Simulation summary

formula; case; method; remark; result
transition state in the aqueous oxidation of the Ge-Ge bond of Ge(GeH3)3-GeH3 (a cluster model of germanium) by H2O2 with HF; "3 further explicit waters, etchant at 1 mol/L, its parts already together, one-step oxidation; at this point: 2 Ge-O bonds form, Ge-Ge breaks, O-O breaks and H transfer"; ωB97M-V/SMD//B3LYP-D4; probably too high, as this functional overestimates saddles with a long O-O bond; "Ge-Ge Wiberg bond order (bond to the leaving group) 0.72; intrinsic atomic orbital charge on the central Ge -0.05 e; intrinsic atomic orbital charge on the leaving Ge 0.41 e; Ge-O Wiberg bond order (forming bond) 0.19"
first transition state in the aqueous cleavage of the Ge-Ge bond of Ge(GeH3)(OH)2-GeH3 (a cluster model of germanium) by F⁻; "6 further explicit waters, etchant at 1 mol/L, associative path; at this point: Ge-F forms"; ωB97M-V/SMD//B3LYP-D4; -; "Ge-Ge Wiberg bond order (bond to the leaving group) 0.93; intrinsic atomic orbital charge on the central Ge 0.94 e; intrinsic atomic orbital charge on the leaving Ge 0.25 e; Ge-F Wiberg bond order (forming bond) 0.13"